Ba₂AlSi [Amm2, no. 38]
functional: DFT-r2SCAN
11 component of the elastic stiffness tensor in Voigt notation: 72.0 GPa
12 component of the elastic stiffness tensor in Voigt notation: 14.5 GPa
13 component of the elastic stiffness tensor in Voigt notation: 12.2 GPa
22 component of the elastic stiffness tensor in Voigt notation: 57.3 GPa
23 component of the elastic stiffness tensor in Voigt notation: 20.4 GPa
33 component of the elastic stiffness tensor in Voigt notation: 40.2 GPa

ordered Mg₀.₅Zn₂.₅Au₂ [C2/m, no. 12]
functional: DFT-r2SCAN
44 component of the elastic stiffness tensor in Voigt notation: 21.2 GPa
55 component of the elastic stiffness tensor in Voigt notation: 20.0 GPa
66 component of the elastic stiffness tensor in Voigt notation: 38.7 GPa
15 component of the elastic stiffness tensor in Voigt notation: 23.4 GPa
25 component of the elastic stiffness tensor in Voigt notation: -1.0 GPa
35 component of the elastic stiffness tensor in Voigt notation: -7.4 GPa